Computed values

Crystal & Symmetry & Case & Method & Remark & Result & measured \\
\hline
stishovite (SiO$_{2}$) & P4$_{2}$/mnm & (110) facet & r²SCAN+rVV10 & - & surface formation energy 1.71 J/m² & SiO2 (amorphous, fused silica): mean surface energy = 0.3 J/m² (approximate, solid-vapour) \\
tetragonal CsPt$_{2}$As$_{2}$ & I4/mmm & (001) facet & r²SCAN+rVV10 & perhaps lowered by a distortion & surface formation energy 0.45 J/m² & - \\
tetragonal LuSi & I4$_{1}$/amd & (001) facet & DFT (PBE) & - & surface formation energy 1.14 J/m² & - \\
cubic Mg$_{2}$Pb & Fm$\bar{3}$m & (111) facet & DFT (PBE) & - & work function φ 3.36 eV & - \\